We ran GGA-PBEsol on RhIrO4 (#65) (at 8 GPa) and found that its electronic density of states near the Fermi level (within about 0.2 eV) is 0.485 states/eV per atom.
When Na2Re2AsP (#99) (+3% biaxial strain in the (001) plane, other dimensions held) is calculated with r²SCAN, the electronic density of states near the Fermi level (within about 0.2 eV) is 0.522 states/eV per atom.
When K2WCl6 (#225) is calculated with PW91, the electronic density of states near the Fermi level (within about 0.2 eV) is 1.234 states/eV per atom.
We ran optB86b-vdW on CSi3 (#160) (+1.2% biaxial strain in the (0001) plane) and found that its electronic density of states near the Fermi level (within about 0.2 eV) is 0.174 states/eV per atom and its ⟨vF⟩ is 5.778 10⁵ m/s.
When Pd2Ni2SiGe3 (#6) is calculated with rVV10, the electronic density of states near the Fermi level (within about 0.2 eV) is 0.305 states/eV per atom.
We ran r2SCAN+SOC on Zr3Mo3Bi2 (#155) and found that its electronic density of states near the Fermi level (within about 0.2 eV) is 0.512 states/eV per atom.
We ran r²SCAN on PbSrTa2O6 (#123) (on the lattice of BaSrTa2O6) and found that its electronic density of states near the Fermi level (within about 0.2 eV) is 0.373 states/eV per atom.
When L12 Pt3Zn (#221) is calculated with GGA-PBEsol, the electronic density of states near the Fermi level (within about 0.2 eV) is 0.914 states/eV per atom.